* RaMn(SO4)2 (space group C2/m): r²SCAN+U hole effective mass at 2° from the normal to the bc plane 3.5 m_e, hole eff. mass (b direction) 8.5 m_e, m* of holes at 2° from the c-axis 36 m_e
* monoclinic AcCeLi2Se4 (space group P2/m): r²SCAN+rVV10 hole eff. mass (b direction) 27 m_e